With GGA-PBEsol, we obtain for tetragonal Ge2PbSi (P-4m2) (at the lattice parameters of SnSiGe2) (remark: doubtful) a mean density of states in a window of roughly ±0.2 eV centred on EF of 0.088 states/eV per atom.